First-principles data

With hybrid DFT (HSE06), we obtain for a substitutional Co impurity at the Zn site (CoZn) in wurtzite zinc oxide (#186) (charge 0, spin 3/2, about C3v symmetry, nucleus: Zn with 4 O at 1.97 to 1.98 Å, 3.21 Å from the atom with the most spin, mean of 3 alike) a quadrupole coupling constant of ⁶⁷Zn of 2.06 MHz, an EFG asymmetry (Vxx − Vyy)/Vzz of 0.10, a local spin population from Voronoi analysis of 0.002 electrons and an atomic d spin population ρd (PAW sphere) of 0.001 electrons. Calculations on a vacancy on the Zn sublattice (VZn) in InGaZnO4 (IGZO) (#10) (Ga and Zn ordered in rows, charge +1, spin 1/2, about C1 symmetry, nucleus: Zn with 5 O at 1.95 to 2.21 Å, 2.87 Å from the atom with the most spin) with PBEsol on HSE06 geometries (remark: the state is in doubt) yield a quadrupole coupling constant of ⁶⁷Zn of 29.2 MHz and a local spin population from Voronoi analysis of 0.019 electrons.